Calculated properties

When ordered Mg₀.₅Zn₀.₅Te (P4̄m2, tetragonal) is calculated with PBE0, the calculated band gap is 3.23 eV.